{"formula": "Ti6Ge2N9", "sg": "R-3m, no. 166", "xc": "r²SCAN", "density [g/cm3]": 5.30, "cohesive energy per atom [eV per atom]": 6.04, "density of states at the Fermi energy [per eV per atom]": 0.271}
{"formula": "AuCu3-type YIn3", "xc": "r²SCAN", "density [g/cm3]": 7.33, "formation energy with respect to competing phases [meV atom⁻¹]": -96, "cohesive energy per atom [eV per atom]": 3.36, "density of states at the Fermi energy [per eV per atom]": 0.49}
{"formula": "lithium copper sulfide Li2Cu5S5", "sg": "C2, no. 5", "xc": "PBEsol", "density [g/cm3]": 4.46, "formation energy with respect to competing phases [meV atom⁻¹]": 26, "density of states at the Fermi energy [per eV per atom]": 0.52}
{"formula": "LiY2Mg2AlB12", "sg": "Pmm2, no. 25", "xc": "r²SCAN", "density [g/cm3]": 3.62, "formation energy with respect to competing phases [meV atom⁻¹]": 36, "cohesive energy per atom [eV per atom]": 5.47, "density of states at the Fermi energy [per eV per atom]": 0.15}